Computed values

According to r2SCANh, TaY₃S₇ (Cmcm, No. 63) has a computed E_gap of 1.58 eV.
At the HSE level, Ge₇C (Pmm2, No. 25) (+1% (010) biaxial strain) shows a computed E_gap of 0.00 eV.
According to rSCAN, Ca₃In₃Si₂TaO₁₄ (P321, No. 150) (constrained to the Ca₃Ga₃Si₂TaO₁₄ lattice) has a computed E_gap of 3.98 eV.
According to DD-r2SCANH, AuS₂Cl (C222₁, No. 20) (constrained to the AuS₂Br lattice) has a computed E_gap of 2.13 eV.